Simulation summary

At the r²SCAN+rVV10 level, the reaction AlCl3 → AlCl2* + Cl* at a full inhibitor layer of (dimethylamino)trimethylsilane (bound by SiMe3(NMe2) → SiC5H14N* + ½ H2; 1.9 per nm²), less one molecule per cell, on Ru (0001), bare (surface cell area 1.57 nm²) (remark: an unconfirmed saddle) shows a reacting Al–Cl bond distance at the saddle point of 2.46 angstrom, a reacting Al–Ru bond distance at the saddle point of 2.67 angstrom and a reacting Cl–Ru bond distance at the saddle point of 2.47 angstrom.